Simulation summary

optB86b-vdW run on ordered MoS0.5Se1.5 (No. 26), ultrathin sheet, 2-layer stack (remark: doubtful) finished: electron affinity χ = 4.49 eV
HSE run on (110) HgGeSb2 surface (No. 122), film 11.2 angstroms in thickness finished: electron affinity χ = 4.27 eV
HSE run on AsP5, neutral P vacancy (site 4 of 5) in a sheet, 30-atom cell (remark: doubtful) finished: electron affinity χ = 4.47 eV
rev-vdW-DF2 run on (010) ordered PbS0.2Te0.8 surface (No. 12), film 9.0 angstroms in thickness finished: electron affinity χ = 3.78 eV